First-principles data

W at the Σ11 STGB (boundary plane (332), tilt axis [1-10]) in fcc Cu, solute coverage 0.83 atoms/nm² by DFT (r2SCAN) (remark: this method missed its lab check) => segregation energy at the most stable site, relative to the most stable site in bulk Cu (negative = bound) -0.21 eV